We ran DFT (r2SCAN) on orthorhombic Zn$_{3}$PbSeTe$_{3}$ (Amm2) (same cell size and shape as HgZn$_{3}$SeTe$_{3}$) and found that its density of states within about 0.2 eV of the Fermi level is 0.193 states/eV per atom.

We ran hybrid DFT (HSE06) on rhombohedral CoVSi (R-3m) and found that its elastic Debye temperature is 568.2 K.

We ran SevenNet-l3i5 (machine-learned potential) on Tl4Se5Te (I4/m) and found that its bulk modulus is 27 GPa.

We ran PBEsol+DMFT on rhombohedral CrZn$_{3}$O$_{6}$ (R3) and found that its largest lasting moment of a d shell in the paramagnet is 0.000 μB and its largest instantaneous moment of a d shell is 1.720 μB.